Computed values

According to PBEsol on HSE06 geometries, a Hᵢ-Sn_{Ga} pair in cubic gallium monoarsenide (charge +1, spin 1/2, about C3v symmetry, nucleus: As with 3 Ga at 2.47 Å and 1 Sn at 2.60 Å, 2.6 Å from the atom with the most spin, mean of 3 alike) (remark: this charge is never the stable one) has a ⁷⁵As nuclear quadrupole coupling constant of 52.3 MHz and a spin-up minus spin-down electron count in the atom's Voronoi cell of 0.068 electrons.